Simulation summary

formula, symmetry, method, result
cubic LiMgPdSn, "F-43m, no. 216", PET-OMAD-S (machine-learned potential), isotropic shear modulus μ (Hill approximation) 34.66 GPa; modulus of elasticity (Hill average) 90.45 GPa; C11 95.02 GPa; C12 68.47 GPa; C44 64.43 GPa; isotropic Poisson ratio (VRH) 0.305
tetragonal TiS2 (titanium(IV) sulfide), "I4_1/amd, no. 141", DFT (PBEsol), isotropic shear modulus μ (Hill approximation) 45.37 GPa; modulus of elasticity (Hill average) 108.1 GPa; C11 219.8 GPa; C12 30.61 GPa; C13 15.21 GPa; C33 60.94 GPa